We ran transition-state theory on HSE06-D3(BJ)//r2SCAN+rVV10 on the reaction Ru(dmbd)(CO)3 → Ru(dmbd)(CO)2* + CO (Ru(dmbd)(CO)3 = tricarbonyl(2,3-dimethylbutadiene)ruthenium) on F-terminated amorphous HfO2 (6.7 F nm⁻²) (in-plane cell area 1.19 nm², pressure of the gas 10 Pa) (remark: not checked against measurements; one patch of a glass that a learned potential made; the slab has a lower form) and found that its activation energy from the local Arrhenius slope for gaseous product desorption at 250 °C is 0.38 eV and its base-10 logarithm of the product desorption rate constant in s⁻¹ at 250 °C is 12.0.